Simulation summary

r²SCAN with independent particles and HSE06's gap, at 589 nm gives GeLuNaO₄ (Pnma, #62) (gap: HSE06, wavelength: 589, thickness: 500) a real part of the refractive index at 589 nm (provided the direct gap exceeds the photon energy) of 1.753 and a birefringence at 589 nm (if below the direct band gap) of 0.026.
r²SCAN with independent particles and HSE06's gap, at 589 nm gives BiLa₃O₆ (R3̄, #148) (gap: HSE06, wavelength: 589, thickness: 500) a real part of the refractive index at 589 nm (provided the direct gap exceeds the photon energy) of 2.15 and a birefringence at 589 nm (if below the direct band gap) of 0.028.
r²SCAN with independent particles and HSE06's gap, at 589 nm predicts that O₈Te₃Zn₂ (C2/c, #15) (gap: HSE06, wavelength: 589, thickness: 500) has a real part of the refractive index at 589 nm (provided the direct gap exceeds the photon energy) of 2.07 and a birefringence at 589 nm (if below the direct band gap) of 0.155.
r²SCAN with independent particles and HSE06's gap, at 589 nm gives chalcopyrite In₀.₅Ga₀.₅P (gap: HSE06, wavelength: 589, thickness: 500) a real part of the refractive index at 589 nm (provided the direct gap exceeds the photon energy) of 3.325 and a birefringence at 589 nm (if below the direct band gap) of 0.020.
r²SCAN with independent particles and HSE06's gap, at 589 nm predicts that ZrSiO4 (I41/amd) (gap: HSE06, wavelength: 589, thickness: 500) has a real part of the refractive index at 589 nm (provided the direct gap exceeds the photon energy) of 1.913 and a birefringence at 589 nm (if below the direct band gap) of 0.059.
r²SCAN with independent particles and HSE06's gap, at 589 nm predicts that Ag₂AsKO₄ (I4̄2m, #121) (gap: HSE06, wavelength: 589, thickness: 500) has a real part of the refractive index at 589 nm (provided the direct gap exceeds the photon energy) of 1.927 and a birefringence at 589 nm (if below the direct band gap) of 0.037.
r²SCAN with independent particles and HSE06's gap, at 589 nm predicts that BaGeS₃ (P2₁/c, #14) (gap: HSE06, wavelength: 589, thickness: 500) has a real part of the refractive index at 589 nm (provided the direct gap exceeds the photon energy) of 2.30 and a birefringence at 589 nm (if below the direct band gap) of 0.145.
r²SCAN+U with independent particles and HSE06's gap, at 589 nm predicts that CuGd₃O₆ (P1̄, #2) (gap: HSE06, wavelength: 589, thickness: 30) has a real part of the refractive index at 589 nm (provided the direct gap exceeds the photon energy) of 2.48 and a birefringence at 589 nm (if below the direct band gap) of 0.655.
r²SCAN with independent particles and r²SCANh's gap, at 589 nm predicts that LuNaO₂ (R3̄m, #166) (gap: own, wavelength: 589, thickness: 500) has a real part of the refractive index at 589 nm (provided the direct gap exceeds the photon energy) of 1.87 and a birefringence at 589 nm (if below the direct band gap) of 0.098.
r²SCAN with independent particles and HSE06's gap, at 589 nm predicts that perovskite YGaO3 (Pnma) (gap: HSE06, wavelength: 589, thickness: 500) has a real part of the refractive index at 589 nm (provided the direct gap exceeds the photon energy) of 2.00 and a birefringence at 589 nm (if below the direct band gap) of 0.031.
r²SCAN with independent particles and HSE06's gap, at 589 nm gives Ruddlesden-Popper Ba₂O₄Sn (gap: HSE06, wavelength: 589, thickness: 500) a real part of the refractive index at 589 nm (provided the direct gap exceeds the photon energy) of 1.979 and a birefringence at 589 nm (if below the direct band gap) of 0.043.
r²SCAN with independent particles and HSE06's gap, at 589 nm gives BaN₈OSi₆ (Imm2, #44) (gap: HSE06, wavelength: 589, thickness: 500) a real part of the refractive index at 589 nm (provided the direct gap exceeds the photon energy) of 1.98 and a birefringence at 589 nm (if below the direct band gap) of 0.011.